compound  symmetry  functional  result
NaSrSCl  R3m, no. 160  PET-OMat-S (machine-learned potential)  shear modulus (Hill average) 14.10 GPa; Young's modulus (Hill average) 35.62 GPa; elastic constant C11 56.18 GPa; elastic constant C12 18.44 GPa; elastic constant C13 11.75 GPa; elastic constant C33 36.41 GPa
Ir3Ge  I4/mcm, no. 140  PET-OMAD-S (machine-learned potential)  shear modulus (Hill average) 124.8 GPa; Young's modulus (Hill average) 327.4 GPa; elastic constant C11 476.5 GPa; elastic constant C12 187.0 GPa; elastic constant C13 200.8 GPa; elastic constant C33 486.8 GPa
LaScAg2F8  I4/mmm, no. 139  DFT-PBEsol  shear modulus (Hill average) 25.74 GPa; Young's modulus (Hill average) 70.21 GPa; highest zone-centre vibration of the computed cell 450.4 cm⁻¹; Poisson's ratio (Hill average) 0.364; longitudinal speed of sound in a polycrystal 4.707 km/s; transverse speed of sound in a polycrystal 2.177 km/s
InAl2Sb3  Pmn21, no. 31  DFT-PBEsol  shear modulus (Hill average) 25.92 GPa; Young's modulus (Hill average) 66.28 GPa; Poisson's ratio (Hill average) 0.278; Vickers hardness (empirical estimate) 3.914 GPa; longitudinal speed of sound in a polycrystal 4.206 km/s
Ta6Nb  R-3, no. 148  MACE-MPA-0 (machine-learned potential)  shear modulus (Hill average) 31.11 GPa; Young's modulus (Hill average) 88.63 GPa; elastic constant C11 234.7 GPa; elastic constant C12 172.4 GPa; elastic constant C13 177.1 GPa; elastic constant C33 239.5 GPa
Cs2PbCl2Br2  I4/mmm, no. 139  SevenNet-0 (machine-learned potential)  shear modulus (Hill average) 3.36 GPa; Young's modulus (Hill average) 9.33 GPa; elastic constant C11 30.36 GPa; elastic constant C12 6.78 GPa; elastic constant C13 7.55 GPa; elastic constant C33 21.13 GPa
BaSr2ZrAl2O9  P-3m1, no. 164  MACE-MPA-0 (machine-learned potential)  shear modulus (Hill average) 67.10 GPa; Young's modulus (Hill average) 174.4 GPa; elastic constant C11 231.6 GPa; elastic constant C12 100.2 GPa; elastic constant C13 101.9 GPa; elastic constant C33 237.1 GPa
SrCuLaSe3  P21/m, no. 11  DFT-PBEsol  shear modulus (Hill average) 25.00 GPa; Young's modulus (Hill average) 64.14 GPa; Poisson's ratio (Hill average) 0.283; longitudinal speed of sound in a polycrystal 3.873 km/s; transverse speed of sound in a polycrystal 2.131 km/s
PtSiS  Pca21  SevenNet-0+D3(BJ) (machine-learned potential)  shear modulus (Hill average) 34.51 GPa; Young's modulus (Hill average) 96.87 GPa; Poisson's ratio (Hill average) 0.403; longitudinal speed of sound in a polycrystal 4.912 km/s; transverse speed of sound in a polycrystal 1.976 km/s; elastic Debye temperature 264.5 K
Ca4GaSn  P4/mmm, no. 123  PET-MAD-S 1.6 (machine-learned potential)  shear modulus (Hill average) 15.15 GPa; Young's modulus (Hill average) 38.45 GPa; elastic constant C11 44.42 GPa; elastic constant C12 25.45 GPa; elastic constant C13 12.43 GPa; elastic constant C33 60.27 GPa
Cd2ZnSeTe2  C222  PET-OMAD-S (machine-learned potential)  shear modulus (Hill average) 19.93 GPa; Young's modulus (Hill average) 53.00 GPa; Poisson's ratio (Hill average) 0.329; longitudinal speed of sound in a polycrystal 3.483 km/s; transverse speed of sound in a polycrystal 1.756 km/s; elastic Debye temperature 196.1 K
SrCaAg4S4  C2/m, no. 12  PET-OMAD-S+D3(BJ) (machine-learned potential)  shear modulus (Hill average) 28.14 GPa; Young's modulus (Hill average) 74.92 GPa; Poisson's ratio (Hill average) 0.331; longitudinal speed of sound in a polycrystal 4.379 km/s; transverse speed of sound in a polycrystal 2.200 km/s; elastic Debye temperature 272.3 K
YGa4AlAs6  P3m1  MACE-MPA-0 (machine-learned potential)  shear modulus (Hill average) 11.77 GPa; Young's modulus (Hill average) 33.17 GPa; elastic constant C11 93.78 GPa; elastic constant C12 43.41 GPa; elastic constant C13 36.71 GPa; elastic constant C33 134.4 GPa
MgZn3Hg2O6  Pm, no. 6  DFT-PBEsol  shear modulus (Hill average) 24.34 GPa; Young's modulus (Hill average) 68.89 GPa; highest zone-centre vibration of the computed cell 667.7 cm⁻¹; energy of mixing from Zn2HgO3 and Mg2HgO3 in the R-3m structure -1.597 meV/atom; Poisson's ratio (Hill average) 0.415; longitudinal speed of sound in a polycrystal 4.484 km/s
BaLaZr2O6  P4/mmm  MACE-MPA-0 (machine-learned potential)  shear modulus (Hill average) 66.99 GPa; Young's modulus (Hill average) 176.0 GPa; elastic constant C11 285.3 GPa; elastic constant C12 94.64 GPa; elastic constant C13 92.06 GPa; elastic constant C33 289.9 GPa
Al3NP2  Imm2, no. 44  DFT-PBEsol  shear modulus (Hill average) 57.45 GPa; Young's modulus (Hill average) 146.7 GPa; Poisson's ratio (Hill average) 0.277; Vickers hardness (empirical estimate) 8.676 GPa; longitudinal speed of sound in a polycrystal 8.396 km/s